With HSE06 hybrid DFT, we obtain for an Au-site vacancy (VAu) in BaAuSF (space group Cmme, No. 67) a (0/-1) thermodynamic transition level above the valence band edge of 0.05 eV and a (0/-1) thermodynamic transition level below the conduction band edge of 2.31 eV.